r²SCAN run on Sc₆Ru₅In (space group Immm, no. 71) finished: net magnetization = 0.00 μB per atom
r²SCAN run on LiAgTiF₆ (space group P321, no. 150) finished: net magnetization = 0.00 μB per atom
GGA-PBEsol run on enargite Cu₃AsS₄ finished: net magnetization = 0.00 μB per atom
HSE run on ZnWO4 (space group P2/c) finished: net magnetization = 0.00 μB per atom
r²SCAN run on CsBSe₃ (space group P2₁/c, no. 14) finished: net magnetization = 0.00 μB per atom
r²SCANh run on ordered PbZr₀.₈₇₅Ti₀.₁₂₅O₃ (space group Pm-3m, no. 221) finished: net magnetization = 0.00 μB per atom
HSE run on Na₇Sr₈Mn₈CuH₄₈ (space group Imm2, no. 44) (remark: the magnetic order is undecided) finished: net magnetization = 0.11 μB per atom
GGA-PBEsol run on Cr3Si4 (space group I4/mmm) finished: net magnetization = 0.00 μB per atom
r²SCAN+rVV10 run on Ni₄Pt₅ (space group I4/mmm, no. 139) finished: net magnetization = 0.61 μB per atom
HSE run on VCd7Si8As4P12 (space group P1) finished: net magnetization = 0.00 μB per atom
r²SCAN run on V2Al (space group Fmmm) (remark: the magnetic order is undecided) finished: net magnetization = 0.00 μB per atom
r²SCAN run on Zr₂Pd₃Cd (space group P4mm, no. 99) finished: net magnetization = 0.00 μB per atom